Computed values

Formula & Space group & Method & Result & experimental value \\
\hline
LiCa$_2$Ge & Fm$\bar{3}$m, #225 & DFT (r2SCAN) & volume 24.5 Å³ per atom & - \\
KAlSiS$_4$ & I222, #23 & DFT (r2SCAN) & volume 26.1 Å³ per atom & - \\
Ag$_3$SbS$_3$ & R3, #146 & DFT (r2SCAN) & calculated band gap 1.85 eV & Ag3SbS3 (pyrargyrite, R3c): optical gap 1.93 eV (single crystal, 300 K, synthetic crystal, absorption edge) \\
Mg$_2$Ni$_5$In$_3$ & R$\bar{3}$m, #166 & DFT (r2SCAN) & volume 14.5 Å³ per atom & - \\